Calculated properties

When a-InGaZnO$_{4}$ containing one V_O (cooling rate = 270 K/ps) (model 5 (168 atoms/cell)) is calculated with HSE06 + transition-state theory with r2SCAN prefactors (remark: a learned potential made the glass; not checked against measurements; corrected for the glass's own relaxation; a lower path may be missing), the activation energy of the defect's diffusivity at charge +2, 100 to 400 °C is 0.96 eV and the lg(D$_{0}$ / cm² s⁻¹), charge state +2, Arrhenius fit over 100–400 °C is -2.8.